DFT (r2SCAN) gives an O atom (bonded to 3 Ga; 3.89 Å from the defect) at an O vacancy (charge +2; the missing O was bonded to 3 Ga; nearest metals Ga at 1.9 Å, Ga at 2.2 Å, Ga at 2.8 Å, Ga at 3.0 Å and Ga at 3.3 Å) in amorphous In-Ga oxide (In:Ga = 1:5) (remark: not checked against measurements; a learned potential made the glass; includes a lasting rearrangement of the glass; without the cell's charged background, about 0.2 eV higher per unit of positive charge; with the core hole its sign may differ) an O 1s XPS binding energy shift (initial-state approximation) referenced to the mean of all O sites in the defect-free film of -0.31 eV and an initial-state O 1s core-level shift (CLS) from the same atom's binding energy in the pristine structure of -0.72 eV.
r²SCAN + T-matrix and Boltzmann transport gives a potassium dopant on a silicon site in β-trisilicon tetranitride (defect charge -3, off-center K resembling an interstitial next to a vacancy, scattering by free carriers excluded, mean over crystal directions) (remark: this method missed its lab check on dopants that give free carriers; the defect's scattering is probably a little low; this method makes the pure crystal's conductivity far too high; a defect's relative effect may be much too large; rough, as a distortion around the defect is nearly unstable) a defect concentration n_d that lowers κ_L by 10% at 300 K of 3.9e+18 cm⁻³ and a defect concentration n_d that lowers κ_L by 50% at 300 K of 5e+19 cm⁻³.
DFT (r2SCAN) gives an In atom (bonded to 6 O; 3.91 Å from the defect) at an O vacancy (charge +2; the missing O was bonded to 2 In, 1 Ga and 1 Zn; nearest metals In at 2.0 Å, Ga at 2.1 Å, In at 2.6 Å, Zn at 2.8 Å and Zn at 3.2 Å) in amorphous In-Ga-Zn oxide (In:Ga:Zn = 3:1:2) (remark: not checked against measurements; a learned potential made the glass; includes a lasting rearrangement of the glass; without the cell's charged background, about 0.2 eV higher per unit of positive charge; with the core hole its sign may differ) an In 1s XPS binding energy shift (initial-state approximation) referenced to the mean of all In sites in the defect-free film of -0.04 eV and an initial-state In 1s core-level shift (CLS) from the same atom's binding energy in the pristine structure of 0.39 eV.
hybrid DFT (HSE06) predicts that a Si atom (bonded to 3 O at 1.60 to 1.80 Å and 1 Hf at 3.02 Å; 1.2 Å from the defect's centre; 0.3 Å into the amorphous HfO2 from the SiO2/HfO2 interface nearest the channel's upper face) at an O vacancy (charge 0; 0.1 Å into the amorphous SiO2 from the SiO2/HfO2 interface nearest the channel's upper face) in a stack of HfO₂/SiO₂ gate stack on Si(001) (remark: one small model of the interface) has a ground-state intrinsic atomic orbital (IAO) charge on the silicon atom of 1.08 e.
DFT (r2SCAN) predicts that a Ga atom (bonded to 5 O; 2.91 Å from the defect) at an O vacancy holding two H (charge +2; as one H on metal and a hydroxyl; the missing O was bonded to 2 In and 1 Ga; nearest metals Ga at 1.9 Å, In at 2.3 Å, In at 2.4 Å, In at 3.4 Å and Ga at 3.5 Å) in amorphous In-Ga mixed oxide with a molar In-to-Ga ratio of 1:2 (remark: such values missed their lab check; a learned potential made the glass; includes a lasting rearrangement of the glass; the sign means little, as η is near 1) has a ⁷¹Ga quadrupolar coupling constant C_Q of 19.3 MHz and an asymmetry η_Q of the quadrupole coupling tensor of 1.
PBEsol ΔSCF on HSE06 geometries predicts that an N atom (bonded to 4 Ga at 1.94 to 1.96 Å; 3.2 Å from the defect's centre; 6.1 Å into the GaN from the interface at the N face (000-1) of GaN) at an N vacancy (charge 0; spin moment 1 μB; 6.2 Å into the GaN from the interface at the N face (000-1) of GaN) in a stack of epitaxial Al₀.₂₅Ga₀.₇₅N on GaN(0001) with no misfit strain relaxation (remark: atoms' shifts narrowly missed their lab check; one small model of the interface; the alloy is an ordered stand-in; the mean of any spin-split line) has a change in the same atom's N 1s binding energy on introducing the defect of -0.13 eV.
r²SCAN molecular dynamics gives a recoil event initiated on the gallium sublattice of cubic gallium monophosphide (GaP) [F4̄3m] (one 13.1 eV recoil event along [0.27 -0.77 1] in a 144-atom cell at 0 K, 4-fold coordinated by P, launched 48° from the vector to a bonded neighbour, initial line of flight passing 0.9 Å from the Ga atom 3.8 Å ahead) a distance between the recoiling atom and its original site 60.68 fs into the recoil of 2.68 Å, a distance between the recoiling atom and its original site 90.62 fs into the recoil of 3.18 Å, a distance between the recoiling atom and its original site 132.36 fs into the recoil of 3.59 Å, a distance between the recoiling atom and its original site 194.98 fs into the recoil of 3.84 Å, a distance between the recoiling atom and its original site 294.11 fs into the recoil of 3.87 Å and a distance between the recoiling atom and its original site 434.98 fs into the recoil of 4.67 Å.
HISS predicts that interstitial O near the interface of orthorhombic HfO2(100) on amorphous SiO2 (0.1 Å into the orthorhombic HfO2 from interface 1, bonded to 4 Hf at charge +1, bonded to 3 Hf at charge -2) (remark: one site in one model; the defect moves or rebonds away from this site; the same calculation in HSE06 missed its lab check) has a thermodynamic transition level (+1/0) with respect to the valence band maximum of orthorhombic HfO₂ of 2.27 eV.